Calculated properties

HSE06 gives interstitial H in CaF2 (Fm-3m) (net spin 1 μB at charge 0 and 0 μB at charge -1) (remark: one charge is never the lowest (negative U)) a transition level above valence band (0/-1) of 5.69 eV and a transition level below conduction band (0/-1) of 3.75 eV. LAK on r2SCAN geometries gives a Zn atom (bonded to 5 O; 3.67 Å from the defect) at an O vacancy with one H 2.8 Å away (charge -1; as H on metal; the missing O was bonded to 2 Ga and 1 Zn; the metals nearest to the vacant site are Ga at 1.5 Å, Zn at 1.9 Å, Ga at 2.1 Å, Zn at 3.3 Å and Ga at 3.4 Å) in amorphous Ga-Zn mixed oxide with a molar Ga-to-Zn ratio of 1:1 (remark: such values missed their lab check; a learned potential made the glass; metals trap two of the electrons) a quadrupole coupling C_Q of ⁶⁷Zn of 35.5 MHz. HISS gives interstitial H near the interface of pseudomorphic Ge on Si(001) (6.8 Å into the Si from interface 1, bonded to 2 Si at charge +1, bonded to 1 Si at charge -1) (remark: one site in one model; shallow levels aren't counted) a stable charge with the Fermi level at the VBM of Ge of 1 e and a stable charge with the Fermi level at the CBM of Ge of -1 e. LDA + Kubo-Greenwood on PBEsol geometries gives amorphous Ti45Al30N25 (melt-quenched, atoms at rest) (remark: the same calculation in r2SCAN missed its lab check on glasses; a learned potential made the glass) a residual resistivity of 210 μΩ cm. r2SCAN+rVV10 predicts that polar orthorhombic HfO2 (space group Pca2_1) with 3.12% of the cations replaced by Sc and 3.12% by V (mechanically free, single Hf30ScVO64 SQS, monodomain, long axis as 1, polarization as 3, sign of P taken from the fluorite reference) (remark: not checked against measurements) has an elastic constant C11 of 349 GPa, an elastic constant C22 of 396 GPa, an elastic constant C33 of 394 GPa, an elastic constant C23 of 126 GPa, an elastic constant C13 of 100 GPa and an elastic constant C12 of 129 GPa. ωB97M-V/C-PCM//B3LYP-D4 gives the breaking of the silicon-silicon bond in SiH(SiH3)2-SiH3 (a molecular model of silicon) by the F⁻ ion in water (2 additional explicit water molecules, 1 M etchant, associative mechanism) (remark: this method missed its lab check) a Gibbs energy of the product complex relative to the separated reactants (25 °C) of -28.9 kJ/mol. r²SCAN predicts that the gallium-carbon pair (Ga_{Si}–C_{i}) in 4H-SiC (4H, Q = +1, Si–C bonds of 1.89–1.90 Å (4 bonds) at the Si site and 1.89 Å (4 bonds) at the C site) (remark: such values missed their lab check) has an initial-state C 1s binding-energy shift from the perfect crystal (one atom 4.0 Å from the defect's centre) of 0.60 eV. PW6B95-D3(BJ)//ωB97X-D3(BJ) predicts that an intermediate of the gas-phase protolysis Si(CH3)3(N(CH3)2) + HBr → SiBr(CH3)3 + HN(CH3)2 (singlet, whose only reacting bonds are the old Si-N and the new H-N) (remark: not checked against measurements) has an enthalpy at 298 K relative to the separated reactants of -60.5 kJ/mol. optB88-vdW on rev-vdW-DF2 geometries predicts that an ordered monolayer of the silanetriol C10H7F17O3Si (O-H* + R-Si(OH)3 → O-Si(OH)2R* + H2O, R = 1H,1H,2H,2H-perfluorodecyl) on hydroxylated m-HfO2(-111) (terminal OH: 2.3 per nm², bridging OH: 2.3 per nm²) (2.29 × 10¹⁴ molecules/cm², 1 per cell) (remark: this kind of calculation missed its lab check; such changes were mostly too negative; the silanes aren't cross-linked; protons moved, so the layer isn't quite the equation's product; includes a rearrangement of the surface) has a change in work function on coating (the step in the vacuum level, with no band bending) of -0.27 eV. ωB97M-V/SMD//B3LYP-D4 predicts that the first transition state in the aqueous cleavage of the Si-O bond of Si(NH2)3-OSiH3 (a cluster model of silicon oxynitride) by HF2⁻ with NH4⁺ (3 further explicit waters, etchant at 1 mol/L, its parts already together, associative path; at this point: Si-F forms) has a Si-O Wiberg bond order (bond to the leaving group) of 0.70, an intrinsic atomic orbital charge on the central Si of 1.81 e, an intrinsic atomic orbital charge on the leaving O of -1.02 e and a Si-F Wiberg bond order (forming bond) of 0.13. r2SCAN+rVV10 predicts that HfO2 (polar orthorhombic Pca2₁) doped with Y on 6.25% of the cation sublattice and charge-balanced by vacancies on 1.56% of O sites ((111) film, in-plane biaxial strain -3%, a single quasi-random Hf30Y2O63 configuration, best (lowest) unconstrained path found for reversing P in 32 f.u.) (remark: not checked against measurements; the path passes a structure below both polar states; the saddle is unconfirmed) has a switching barrier of 26.6 meV per formula unit. r2SCAN on HSE06 geometries gives an osmium substitutional on aluminum (OsAl) in α-Al2O3 (No. 167) (charge +1, spin 1, about C1 symmetry, nucleus: Al with 6 O at 1.85 to 1.97 Å, 3.3 Å from the atom with the most spin) (remark: not fully relaxed; the isotropic part lacks core polarization) an isotropic ²⁷Al hyperfine coupling a of 8.42 MHz and an axial ²⁷Al hyperfine coupling b (A∥ = a + 2b) of 1.12 MHz. RPBE on rescaled r2SCAN geometries gives an extra C atom in amorphous W64B20N16 (in one cell, at the most stable site, with nearby atoms W 2.06, W 2.08, W 2.12, W 2.25, W 2.26 Å away, without zero-point energy) (remark: not checked against measurements; a site's energy may be too low, if the glass itself settled; a most stable site has a host atom moved to another place, and a lower one may have been missed; a learned potential made the glass) a solution energy at the most stable site (per atom, from diamond) of -0.50 eV. PBEsol on HSE06 geometries gives the aluminum-magnesium pair (AlSi–MgSi) in beta-Si3N4 (charge 0, spin 1/2, about C1 symmetry, nucleus: N with 2 Si at 1.65 to 1.66 Å and 1 Mg at 1.91 Å, 3.11 Å from the atom with the most spin) an isotropic ¹⁴N hyperfine coupling a of 1.71 MHz, an axial ¹⁴N hyperfine coupling b (A∥ = a + 2b) of 3.54 MHz, a quadrupole coupling eQVzz/h of ¹⁴N of 1.08 MHz and a net spin on the atom (in its Voronoi cell) of 0.073 electrons. rev-vdW-DF2 predicts that an ordered monolayer of the carboxylic acid C13H23F3O2 (R-COOH → RCOO* + ½ H2, R = 12,12,12-trifluorododecyl) on bare Ag(111) (3.47 molecules per nm², 1 per cell) has a number of gauche bonds in the tails of 0 per cell, a mean number of bonds to the surface of 3 per molecule and a mean bond length from the molecule's O to the surface's Ag of 2.38 Å. harmonic transition-state theory on r2SCAN+rVV10//rev-vdW-DF2 predicts that the reaction Ni(iPr-dad)2* → Ni(CH3CH(CH3)NCHCHNC(CH3)CH3)(iPr-dad)* + H* on Ni/Si-terminated NiSi(111) precovered with 3.9 Cl per nm² (1.54 nm² cell, iPr-dad: 1,4-diisopropyl-1,4-diazabutadiene) (remark: the same calculation in rev-vdW-DF2 missed its lab check on clean surfaces' barriers; includes a transfer of charge that depends on the cell, and is probably overstated; the layer rearranges into a higher form than its reference, and a lower one may exist; the search may have missed a lower arrangement of the layer; may be too fast, as any rise to the separated fragments isn't counted) has a log10 of the forward rate constant in s⁻¹ (200 °C) of 10.4, a log10 of the forward rate constant in s⁻¹ (300 °C) of 10.6 and a log10 of the forward rate constant in s⁻¹ (400 °C) of 10.8.